FeB4 [Pnnm], Co substituting for Fe, 1 in 8 by PBE => substitution energy 0.66 eV